At the PBEsol level, a single palladium adatom at a close-packed step of Ir(100) shows an E_step − E_terrace (adatom at the lower step edge) of -0.299 eV.